Calculated properties

Crystal & Case & Functional & Remark & Result \\
\hline
amorphous In-Ga-Zn oxide (In:Ga:Zn = 1:3:6) & O atom (bonded to 1 Ga and 2 Zn; to 2 Ga and 2 Zn without the defect; 3.11 Å from the defect) at interstitial H (charge -1; as a hydroxyl; nearest metals Ga at 2.4 Å, Zn at 2.5 Å, Zn at 2.6 Å, Zn at 2.7 Å and Ga at 2.9 Å) & LAK on r²SCAN geometries & such values missed their lab check; a learned potential made the glass; metals trap two of the electrons, and in HSE06 such forms are almost never as stable as charge +1; includes a lasting rearrangement of the glass & nuclear quadrupole coupling constant C_Q of ¹⁷O 5.21 MHz \\
polar orthorhombic HfO₂ (space group 29) with cation-site Sc at 6.25% and compensating O vacancies on 1.56% of the O sublattice & (111)-oriented film, ε = -2% (biaxial), one Hf₃₀Sc₂O₆₃ special quasirandom structure, monodomain, x1 along the long cell axis, x3 along P referenced to fluorite & r²SCAN+rVV10 & not checked against measurements & piezoelectric constant e33 -1.52 C/m²; piezoelectric constant e31 -0.95 C/m²; piezoelectric constant e32 -1.40 C/m²; piezoelectric constant e15 -0.10 C/m²; piezoelectric constant e24 0.66 C/m² \\